DFT results

With r2SCAN+D3(BJ), we obtain for cadmium substituting for indium (Cd(In)) (site 2 of 2) in Al3In2Sc3N8 (R3m) (dopant: Cd, 25%) (remark: doubtful) a net spin magnetisation per cell of 0.430 μ_B and a largest local magnetic moment (spin contribution) of 0.409 μ_B.

With r2SCAN+rVV10, we obtain for a neutral arsenic monovacancy (V(As)) (site 3 of 5) in Al3Ga2As5 (Cm) (simulation box of 30 atoms) a net spin magnetisation per cell of 1 μ_B and a largest local magnetic moment (spin contribution) of 0.130 μ_B.

With optPBE-vdW, we obtain for neutral manganese on the selenium site (Mn(Se)) in InMn2CuSe4 (I-42m) (simulation box of 32 atoms) (remark: doubtful: the moment doesn't fit the electron count, so bands are partly filled on this k-mesh) a net spin magnetisation per cell of 4.338 μ_B and a largest local magnetic moment (spin contribution) of 4.044 μ_B.

Calculations on gold substituting for magnesium (Au(Mg)) in MgC2 (P42/mnm) (dopant: Au, 6.25%) with LDA yield a net spin magnetisation per cell of 0.999 μ_B and a largest local magnetic moment (spin contribution) of 0.394 μ_B.

Calculations on scandium substituting for barium (Sc(Ba)) in ZrHfSrBaO6 (P21) (1-in-4 replacement) with r²SCAN yield a net spin magnetisation per cell of 0.999 μ_B and a largest local magnetic moment (spin contribution) of 0.485 μ_B.

With r2SCAN+rVV10, we obtain for a neutral tungsten monovacancy (V(W)) (6-fold site) in W2AgYO8 (C2/m) (simulation box of 24 atoms) a net spin magnetisation per cell of 2 μ_B and a largest local magnetic moment (spin contribution) of 0.623 μ_B.

With LDA, we obtain for a neutral iodine monovacancy (V(I)) (3-fold site) in AgYNa2I6 (R3) (simulation box of 30 atoms) (remark: doubtful: the moment doesn't fit the electron count, so bands are partly filled on this k-mesh) a net spin magnetisation per cell of 0.822 μ_B and a largest local magnetic moment (spin contribution) of 0.140 μ_B.

With r2SCAN+D4, we obtain for silver substituting for zinc (Ag(Zn)) (site 1 of 2) in Zn3BeO4 (Pmn21) (1-in-12 replacement) a net spin magnetisation per cell of 1 μ_B and a largest local magnetic moment (spin contribution) of 0.327 μ_B.

Calculations on selenium substituting for chlorine (Se(Cl)) in Bi2EuO4Cl (P4/mmm) (1-in-4 replacement) with HSE06 yield a net spin magnetisation per cell of 23 μ_B and a largest local magnetic moment (spin contribution) of 5.911 μ_B.

Calculations on Ir substituting for Nb in Sr2AlNbO6 (Fm-3m) (1 in 4) with r²SCAN yield a net spin magnetisation per cell of 2 μ_B.

Calculations on platinum substituting for silver (Pt(Ag)) (4-fold site) in Ag2SiS3 (P21/c) (1-in-8 replacement) with PBEsol+SOC (remark: doubtful: the moment doesn't fit the electron count, so bands are partly filled on this k-mesh) yield a net spin magnetisation per cell of 0.830 μ_B, a largest local magnetic moment (spin contribution) of 0.282 μ_B and a maximum absolute site-resolved orbital moment m_orb of 0.144 μ_B.

With r2SCAN+rVV10, we obtain for a neutral lithium monovacancy (V(Li)) in Li2Cs3Br5 (Imm2) (simulation box of 30 atoms) a net spin magnetisation per cell of 1 μ_B and a largest local magnetic moment (spin contribution) of 0.393 μ_B.

Calculations on lead substituting for gallium (Pb(Ga)) (site 2 of 2) in GaInSe2 (Pmm2) (1-in-8 replacement) with TM (remark: doubtful) yield a net spin magnetisation per cell of 0.334 μ_B and a largest local magnetic moment (spin contribution) of 0.059 μ_B.

With AM05, we obtain for a neutral magnesium monovacancy (V(Mg)) (site 2 of 2) in Cd2MgS3 (Cm) (simulation box of 36 atoms) (remark: doubtful: the moment doesn't fit the electron count, so bands are partly filled on this k-mesh) a net spin magnetisation per cell of 1.423 μ_B and a largest local magnetic moment (spin contribution) of 0.170 μ_B.

With PBEsol+SOC, we obtain for neutral aluminum on the cobalt site (Al(Co)) in Al11Co (P-3m1) (simulation box of 48 atoms) (remark: doubtful) a net spin magnetisation per cell of 0.807 μ_B.

Calculations on a neutral oxygen monovacancy (v(O)) (site 3 of 3) in AgV2O6 (P-1) (simulation box of 36 atoms) with MS1 yield a net spin magnetisation per cell of 2 μ_B and a largest local magnetic moment (spin contribution) of 0.399 μ_B.

With r2SCAN+D4, we obtain for gallium substituting for magnesium (Ga(Mg)) in Au2MgF8 (P21/c) (1-in-4 replacement) a net spin magnetisation per cell of 1 μ_B and a largest local magnetic moment (spin contribution) of 0.112 μ_B.

With r²SCAN, we obtain for ruthenium substituting for tungsten (Ru(W)) in tetragonal WBaO4 (1-in-8 replacement) a net spin magnetisation per cell of 2 μ_B and a largest local magnetic moment (spin contribution) of 0.927 μ_B.

Calculations on a neutral barium monovacancy (V(Ba)) (site 1 of 2) in WSc2Ba3O9 (P-3m1) (simulation box of 30 atoms) with r²SCAN (remark: doubtful) yield a net spin magnetisation per cell of 2 μ_B.

With PBEsol, we obtain for molybdenum substituting for niobium (Mo(Nb)) in NbGaO4 (I-4) (1-in-4 replacement) a net spin magnetisation per cell of 1 μ_B.

Calculations on palladium substituting for gallium (Pd(Ga)) (site 1 of 2) in Ga4CaO7 (C2/c) (dopant: Pd, 12.5%) with r²SCAN yield a net spin magnetisation per cell of 1 μ_B and a largest local magnetic moment (spin contribution) of 0.510 μ_B.

With TM, we obtain for iron substituting for titanium (Fe(Ti)) in monoclinic TiBa2O4 (1-in-4 replacement) a net spin magnetisation per cell of 0.000 μ_B and a largest local magnetic moment (spin contribution) of 0.017 μ_B.

Calculations on iridium substituting for copper (Ir(Cu)) in stannite HgCu2SiTe4 (I-42m) (1-in-8 replacement) with AM05 (remark: doubtful: the moment doesn't fit the electron count, so bands are partly filled on this k-mesh) yield a net spin magnetisation per cell of 0.691 μ_B and a largest local magnetic moment (spin contribution) of 0.248 μ_B.

Calculations on rhenium substituting for tantalum (Re(Ta)) in TaScSr2O6 (C2/m) (1-in-4 replacement) with PBEsol yield a net spin magnetisation per cell of 2 μ_B.

Calculations on sodium substituting for barium (Na(Ba)) in RuLaBa2O6 (R-3) (1-in-6 replacement) with r2SCAN+rVV10 (remark: not the ground state) yield a net spin magnetisation per cell of 8 μ_B and a largest local magnetic moment (spin contribution) of 1.722 μ_B.

With PBEsol, we obtain for platinum substituting for scandium (Pt(Sc)) in wolframite-type TaScO4 (P2/c) (1-in-4 replacement) a net spin magnetisation per cell of 0.969 μ_B and a largest local magnetic moment (spin contribution) of 0.473 μ_B.

With mBJ, we obtain for bismuth substituting for nickel (Bi(Ni)) in HNiOF (R3m) (1-in-7 replacement) a net spin magnetisation per cell of 11 μ_B and a largest local magnetic moment (spin contribution) of 1.822 μ_B.

With HSE06+D3(BJ), we obtain for V substituting for Ta (site 2 of 2) in 4Hb-TaSe2 (P63/mmc) (6.25% V) (remark: doubtful) a net spin magnetisation per cell of 6.496 μ_B.

With r²SCAN, we obtain for carbon substituting for nitrogen (C(N)) (site 2 of 5) in Al5GaN5P (Cm) (1-in-15 replacement) (remark: doubtful) a net spin magnetisation per cell of 0.333 μ_B and a largest local magnetic moment (spin contribution) of 0.050 μ_B.

Calculations on Ti substituting for Bi in LaBiAl2O6 (R3) (1 in 4) with PBEsol+SOC yield a net spin magnetisation per cell of 0.990 μ_B, a largest local magnetic moment (spin contribution) of 0.838 μ_B and a maximum absolute site-resolved orbital moment m_orb of 0.077 μ_B.

With PBEsol, we obtain for sulfur substituting for phosphorus (S(P)) (site 5 of 5) in Ba2P7I (P21/m) (1-in-28 replacement) a net spin magnetisation per cell of 1 μ_B and a largest local magnetic moment (spin contribution) of 0.149 μ_B.

Calculations on scandium substituting for titanium (Sc(Ti)) in Sn2TiS2Se4 (P-3m1) (1-in-4 replacement) with rVV10 (remark: doubtful: the moment doesn't fit the electron count, so bands are partly filled on this k-mesh) yield a net spin magnetisation per cell of 0.555 μ_B and a largest local magnetic moment (spin contribution) of 0.050 μ_B.